Q: What does DFT (PBEsol) give for substitutional O on the N site (O_N) (site 2 of 2) in delta3-MoN (site fraction 1/16)?
A: The lattice constant a is 5.677 Å, the lattice constant c is 5.651 Å, the mean distance from the doped site to its 6 nearest neighbours is 2.225 Å and the change in volume per atom is 0.199 %.